Simulation summary

HfSe2, 2D sheet, under -0.8% of biaxial strain in its plane | PBE | electron affinity: 4.97 eV
MoSe2, 2D sheet | PBE | electron affinity: 3.90 eV
ordered In0.5Ga0.25Al0.25Sb (010) surface (Cm, no. 8), 6.8 Å film | PBE | electron affinity: 4.46 eV
PtPdS2, (100)-cut slab, about 9 Å thick ({101} on the underlying tetragonal axes), with Se for the outermost S | PBE | electron affinity: 5.10 eV
Li4NH (I41/a), (001) surface, 12.3 Å film | HSE06@PBE | electron affinity: 1.30 eV
ordered Sn0.5Ge0.5S0.25Se0.75 (Pm, no. 6), 2D sheet, 1 layer | rev-vdW-DF2 (remark: doubtful) | electron affinity: 4.10 eV
rutile GeO2 (001) surface, 5.8 Å film | PBEsol | electron affinity: 5.82 eV
monoclinic ZrO2 (001) surface, 5.2 Å film | LDA | electron affinity: 3.57 eV [experimental value: ZrO2 (phase not stated): electron affinity 2.5 eV]